DFT-r2SCAN run on CaF2-type nickel disilicide, rich: Si finished: surface energy γ of the lowest-energy face in its most stable termination at the silicon-rich limit = 1.13 J m-2, work function of the most stable termination of the lowest-energy surface in the Si-rich limit = 4.63 eV